First-principles data

We ran r2SCAN on a dilute Zr dopant in hexagonal Co6Si2B (space group P-62m) and found that its solution enthalpy ΔH_sol of zirconium is 0.04 eV, its E_sol(Zr) at the solubility limit is 1.98 eV and its ΔV per Zr atom is 10.0 Å^3.